Simulation summary

r²SCAN+rVV10 gives tetragonal (P4mm) PbTiO<sub>3</sub>(001) sandwiched between short-circuited Pt(001) electrodes (17 cation planes thick, ending in PbO, fcc Pt strained to fit the film, abrupt single-domain model, with La in place of all the outermost cations at its top interface, polarized toward the top interface, planes counted from the interface that the polarization points away from) (remark: not checked against measurements) a mean cation Bader charge in cation plane 13 of 1.44 e, a mean cation Bader charge in cation plane 14 of 2.31 e, a mean cation Bader charge in cation plane 15 of 1.43 e, a mean cation Bader charge in cation plane 16 of 2.28 e and a mean cation Bader charge in cation plane 17 of 1.90 e.
r²SCAN+rVV10 predicts that a shorted SrRuO<sub>3</sub>(001)/BaTiO<sub>3</sub>(001)/SrRuO<sub>3</sub>(001) MFM stack (tetragonal P4mm ferroelectric, SrO electrode termination) (film: 17 cation layers, termination: TiO<sub>2</sub>, biaxial strain: -2.2%, electrodes: SrRuO<sub>3</sub> (cubic perovskite) strained to the film, model: abrupt single-domain, layer order: interface to interface in the direction of P) (remark: not checked against measurements) has a mean cation Bader charge in cation plane 13 of 2.28 e, a mean cation Bader charge in cation plane 14 of 1.56 e, a mean cation Bader charge in cation plane 15 of 2.28 e, a mean cation Bader charge in cation plane 16 of 1.56 e and a mean cation Bader charge in cation plane 17 of 2.28 e.